First-principles data

oxygen-vacancy–hydrogen complex near the interface of an amorphous Hf0.5Zr0.5O2 film on amorphous SiO2 (0.3 angstroms inside the Hf0.5Zr0.5O2 (amorphous) from interface 1) was studied in r²SCAN (remark: one site in one model; a lower structure may be missing; the passivant doesn't stay bonded at the defect; includes a wider rearrangement of the stack; not checked against measurements), where its binding energy versus interstitial H 4.0 Å into amorphous SiO2, positive if bound, p-type limit with EF at the a-Hf0.5Zr0.5O2 VBM equals 0.64 eV.